Calculated properties

DFT-PBEsol run on lanthanum scandium indium telluride La2ScIn3Te6 in Cm, monoclinic finished: bulk modulus K = 31 GPa